DFT results

[r²SCAN] amorphous InGaZnO4, O atom (bonded to 1 Ga and 2 Zn; 3.82 Å from the defect) at interstitial H (charge +1; as a hydroxyl; nearest metals Ga at 2.3 Å, In at 2.7 Å, In at 2.8 Å, Ga at 2.8 Å and In at 3.0 Å) (remark: such values missed their lab check; a learned potential made the glass): ¹⁷O quadrupolar coupling constant C_Q = 4.78 MHz, quadrupole asymmetry parameter η = 0.63